bare (110)-oriented molybdenum surface, surface Mo atom (bonded to 10 Mo, and to O of the adsorbate; 0.1 Å above the adsorbate-free surface's top heavy atom; one of 2 alike) beside intact adsorbed SO2, 0.89 nm⁻² coverage
functional: r2SCAN ΔSCF on r2SCAN+rVV10 geometries
remark: at best metastable, as a reacted form is lower
Mo 3d5/2 binding energy (referenced to the Fermi level, calibrated to one measured line): 227.89 eV
Mo 3d5/2 binding energy shift relative to the substrate peak: -0.01 eV
Mo 3d5/2 initial-state shift vs. the substrate line: 0.13 eV
core-hole screening contribution to the Mo 3d5/2 BE shift relative to the substrate signal: -0.14 eV